Calculated properties

We ran GGA-PBEsol on NaMnO2 (P-1) (-3.6% biaxial strain in the (001) plane) and found that its net magnetic moment μ is 0.00 μ_B/atom.
When tetragonal Na$_5$Cd$_2$As$_3$ (I4/mmm, No. 139) is calculated with DFT-LDA, the D(E) averaged from about 0.2 eV below to about 0.2 eV above E$_F$ is 0.059 states/eV per atom.